Relaxed structures from a DFT study of one Pb atom on free-standing monolayer 1H-WS2 with two neighbouring S vacancies in the upper face

They can include metastable forms and reference structures, such as a clean host or a free molecule. Learned potentials proposed many of the starting structures, and made any amorphous part.

A slab (PbS52W27), relaxed in r2SCAN+rVV10:
80
Lattice="14.2655 8.2362 0 -14.2655 8.2362 0 0 0 17" pbc="T T F"
S -0.797 1.399 6.447
S 0.766 15.122 6.549
S 2.379 1.419 6.571
S -5.552 4.139 6.64
S -2.392 4.124 6.585
S 0.805 4.119 6.59
S 3.97 4.138 6.65
S -10.3 6.885 6.602
S -3.967 6.882 6.649
S -0.794 6.885 6.633
S 8.716 6.882 6.639
S 11.892 6.879 6.559
S 0.792 9.623 6.649
S 7.135 9.628 6.649
S 10.306 9.646 6.586
S -0.793 12.365 6.612
S 2.377 12.362 6.609
S 5.549 12.369 6.644
S 7.134 4.136 6.661
S -7.134 6.888 6.652
S 2.381 6.875 6.65
S 5.549 6.881 6.662
S -8.718 9.635 6.651
S -5.548 9.63 6.665
S -2.379 9.628 6.653
S 3.963 9.621 6.656
S -3.957 12.375 6.652
W 13.471 7.882 8.044
W 0.723 2.24 8.082
W -2.308 2.259 8.089
W -11.944 7.811 8.095
W 0.792 13.318 8.136
W 3.94 2.303 8.197
W -3.955 5.034 8.194
W -0.794 5.014 8.156
W 2.367 5.029 8.198
W 5.547 5.05 8.223
W -7.135 5.053 8.208
W 8.729 5.06 8.213
W -8.736 7.8 8.201
W -5.548 7.794 8.221
W -2.375 7.789 8.209
W 0.791 7.785 8.207
W 3.959 7.792 8.222
W 7.144 7.801 8.214
W 10.342 7.815 8.158
W -7.137 10.543 8.225
W -3.956 10.549 8.221
W 5.551 10.543 8.214
W 8.739 10.544 8.195
W -0.789 10.55 8.204
W 2.372 10.551 8.206
W -2.348 13.321 8.181
W 3.94 13.298 8.181
S 2.25 1.355 9.708
S -2.33 4.043 9.705
S 0.739 4.027 9.703
S -0.792 6.836 9.75
S -10.389 6.898 9.72
S 11.984 6.971 9.704
S 10.408 9.628 9.71
S -0.764 12.43 9.744
S 2.348 12.424 9.744
S -5.536 4.13 9.764
S 3.941 4.122 9.772
S 7.141 4.143 9.783
S -7.152 6.882 9.773
S -3.952 6.859 9.771
S 2.363 6.856 9.773
S 5.555 6.885 9.782
S 8.765 6.906 9.754
S -8.747 9.622 9.771
S -5.544 9.628 9.785
S -2.367 9.628 9.774
S 0.79 9.626 9.767
S 3.957 9.635 9.776
S 7.157 9.634 9.771
S -3.93 12.403 9.764
S 5.529 12.386 9.76
Pb 0.706 15.306 10.553

A slab (PbS52W27), relaxed in r2SCAN+rVV10:
80
Lattice="14.2655 8.2362 0 -14.2655 8.2362 0 0 0 17" pbc="T T F"
Pb 12.692 8.209 5.711
S -0.846 1.389 7.941
S 11.893 6.901 8.044
S -11.854 9.601 8.015
S 0.773 15.099 7.951
S -5.569 4.129 8.138
S -2.411 4.136 8.064
S 0.802 4.108 8.066
S -10.291 6.871 8.069
S -3.975 6.88 8.149
S -0.799 6.872 8.13
S 2.376 6.859 8.15
S 8.709 6.87 8.146
S 0.787 9.607 8.15
S 10.25 9.629 8.074
S 2.353 12.35 8.095
S 5.545 12.347 8.135
S -3.958 12.362 8.147
S -0.768 12.354 8.098
S 3.967 4.109 8.151
S 7.131 4.123 8.172
S -7.137 6.876 8.151
S 5.539 6.859 8.173
S -8.716 9.621 8.153
S -5.552 9.621 8.171
S -2.379 9.62 8.154
S 3.949 9.604 8.16
S 7.112 9.607 8.154
W 0.768 2.159 9.508
W -11.962 7.746 9.545
W 13.528 7.835 9.507
W -2.382 2.252 9.556
W -0.806 4.989 9.637
W 0.796 13.371 9.603
W -7.149 5.041 9.705
W -3.966 5.026 9.684
W 2.359 5.002 9.684
W 5.537 5.025 9.731
W 8.735 5.05 9.717
W -8.747 7.783 9.693
W -5.555 7.783 9.724
W -2.378 7.779 9.708
W 0.785 7.769 9.706
W 3.947 7.775 9.728
W 7.135 7.783 9.722
W 10.338 7.823 9.656
W -10.345 10.493 9.687
W -7.142 10.528 9.732
W -3.953 10.542 9.721
W -0.784 10.547 9.703
W 2.358 10.542 9.704
W 5.534 10.53 9.716
W 8.715 10.53 9.695
W -2.324 13.314 9.655
W 3.931 13.289 9.654
S -2.345 4.024 11.188
S 0.736 3.951 11.152
S -0.796 6.806 11.241
S -10.432 6.879 11.192
S 12.073 6.989 11.166
S -12.078 9.48 11.179
S 10.391 9.619 11.218
S -0.738 12.463 11.217
S 2.325 12.451 11.215
S -5.547 4.121 11.259
S 3.916 4.079 11.266
S 7.141 4.129 11.288
S -3.956 6.846 11.27
S 2.35 6.825 11.271
S -7.167 6.868 11.272
S 5.543 6.863 11.289
S 8.774 6.895 11.257
S -8.767 9.599 11.271
S -5.544 9.619 11.288
S -2.362 9.623 11.274
S 0.784 9.616 11.269
S 3.939 9.626 11.279
S 7.139 9.621 11.277
S -3.903 12.407 11.255
S 5.506 12.381 11.252

A slab (PbS52W27), relaxed in r2SCAN+rVV10:
80
Lattice="14.2655 8.2362 0 -14.2655 8.2362 0 0 0 17" pbc="T T F"
Pb -0.127 16.397 5.706
S -0.772 1.363 7.943
S 0.797 15.117 7.943
S 2.432 1.403 8.02
S -2.358 15.108 8.03
S -5.545 4.122 8.136
S -2.384 4.11 8.077
S 0.826 4.12 8.063
S -10.285 6.889 8.062
S -7.12 6.877 8.145
S -3.958 6.871 8.149
S -0.784 6.872 8.127
S 2.396 6.866 8.147
S 0.799 9.607 8.138
S 3.972 9.607 8.149
S 10.303 9.621 8.081
S -0.782 12.343 8.082
S 2.368 12.349 8.077
S 5.56 12.355 8.126
S 3.991 4.123 8.152
S 5.563 6.864 8.172
S 8.731 6.867 8.151
S -8.698 9.628 8.151
S -5.537 9.619 8.172
S -2.372 9.614 8.152
S 7.142 9.608 8.151
S -7.118 12.361 8.175
S -3.951 12.36 8.152
W 0.788 2.21 9.527
W -11.959 7.813 9.526
W -0.779 16.019 9.502
W -2.315 2.223 9.569
W -0.78 4.993 9.638
W 3.934 13.298 9.638
W 0.768 13.351 9.568
W 3.943 2.275 9.689
W -7.131 5.041 9.698
W -3.944 5.017 9.685
W 2.379 5.013 9.686
W 5.557 5.033 9.734
W -8.733 7.787 9.685
W -5.54 7.779 9.722
W -2.363 7.775 9.707
W 0.801 7.774 9.7
W 3.968 7.783 9.723
W 7.157 7.788 9.723
W 10.373 7.798 9.661
W -7.127 10.529 9.733
W -3.941 10.537 9.724
W -0.776 10.545 9.694
W 2.374 10.545 9.687
W 5.554 10.536 9.706
W 8.747 10.526 9.692
W -5.519 13.284 9.723
W -2.324 13.317 9.662
S 2.213 1.277 11.188
S -2.316 4.012 11.186
S 0.757 3.986 11.17
S -0.778 6.812 11.239
S -10.435 6.898 11.168
S 12.075 6.97 11.204
S 10.428 9.609 11.21
S 5.512 12.391 11.238
S -0.728 12.459 11.212
S 2.318 12.458 11.186
S -5.529 4.117 11.255
S 3.938 4.093 11.271
S -3.94 6.84 11.268
S 2.37 6.84 11.268
S -7.156 6.866 11.266
S 5.562 6.874 11.289
S 8.791 6.896 11.262
S -8.75 9.597 11.27
S -5.53 9.612 11.289
S -2.346 9.619 11.273
S 0.802 9.623 11.258
S 3.956 9.639 11.269
S 7.16 9.629 11.271
S -7.112 12.365 11.294
S -3.897 12.399 11.262
